c-Si, S_Si defect, charge-neutral / r²SCAN + T-matrix and Boltzmann transport (remark: this method missed its lab check; rough, as its electronic state depends on the k-points; sensitive to a small gap between the defect's levels) / phonon thermal conductivity at 300 K and a defect density of 1 × 10¹⁷ cm⁻³ 164 W/m·K / lattice thermal conductivity at 300 K for a defect concentration of 1 × 10¹⁸ cm⁻³ 156 W/m·K / κL at 300 K with 1 × 10¹⁹ defects/cm³ 121 W/m·K / phonon thermal conductivity at 300 K and a defect density of 1 × 10²⁰ cm⁻³ 58.4 W/m·K
wurtzite AlN [No. 186], As_Al defect, charge state -1, 1 unpaired electron, free-carrier scattering neglected, directionally averaged / r²SCAN + T-matrix and Boltzmann transport (remark: this method missed its lab check on dopants that give free carriers; the defect's scattering is probably a little low; leaves out scattering by the defect's spin or reorientation; rough, as it's largely extrapolated to long waves) / phonon thermal conductivity at 300 K and a defect density of 1 × 10²¹ cm⁻³ 32.8 W/m·K
wurtzite ZnO [P63mc], interstitial As, charge +3, no free-carrier scattering, averaged over directions / r²SCAN + T-matrix and Boltzmann transport (remark: this method missed its lab check on dopants that give free carriers; the defect's scattering is probably a little low; its structure depends on the supercell's size) / phonon thermal conductivity at 300 K and a defect density of 1 × 10¹⁷ cm⁻³ 47.9 W/m·K / lattice thermal conductivity at 300 K for a defect concentration of 1 × 10¹⁸ cm⁻³ 46.8 W/m·K / κL at 300 K with 1 × 10¹⁹ defects/cm³ 39.7 W/m·K / phonon thermal conductivity at 300 K and a defect density of 1 × 10²⁰ cm⁻³ 20.5 W/m·K / phonon thermal conductivity at 300 K and a defect density of 1 × 10²¹ cm⁻³ 6.90 W/m·K
beta-Ga2O3 [C2/m], V on Ga's site, octahedral Ga site, charge +2, no free-carrier scattering, 1e20 defects/cm³, averaged over directions / HSE06 (partly with r²SCAN force constants) + T-matrix and Boltzmann transport (remark: the same calculation in r2SCAN missed its lab check on dopants that give free carriers; the defect's scattering is probably a little low; the change in the bonds probably reaches beyond the atoms calculated) / lattice thermal conductivity (T = 300 K, boundary mean free path Λb = 20 nm) 4.83 W/m·K / lattice thermal conductivity (T = 300 K, boundary mean free path Λb = 100 nm) 7.22 W/m·K / lattice thermal conductivity (T = 300 K, boundary mean free path Λb = 1000 nm) 10.5 W/m·K
β-SiC, Re_Si defect, charge state +1, 2 unpaired electrons, free-carrier scattering neglected, defect concentration 1 × 10²⁰ cm⁻³ / r²SCAN + T-matrix and Boltzmann transport (remark: this method missed its lab check on dopants that give free carriers; the defect's scattering is probably a little low; leaves out scattering by the defect's spin or reorientation) / LTC at 300 K with the defect modelled solely by changes in interatomic force constants 357 W/m·K
ZnInGaO4 [No. 160], Sr_Ga defect, ordered approximant, 1e20 defects/cc, each with charge -1, excl. free-carrier scattering, directional avg. / PBEsol (partly with r²SCAN force constants) + T-matrix and Boltzmann transport (remark: the same calculation in r2SCAN missed its lab check on dopants that give free carriers; the defect's scattering is probably a little low; the real, disordered material conducts heat much less well) / LTC at 300 K with the defect modelled solely by changes in interatomic force constants 17.7 W/m·K
C [Fd-3m], Gd on C's site, neutral, 1 unpaired electron, 1e20 defects/cm³ / r²SCAN + T-matrix and Boltzmann transport (remark: this method missed its lab check; leaves out scattering by the defect's spin or reorientation; the force constants are rough; its structure depends on the supercell's size) / κL (300 K, defect mass perturbation only) 503 W/m·K / LTC at 300 K with the defect modelled solely by changes in interatomic force constants 410 W/m·K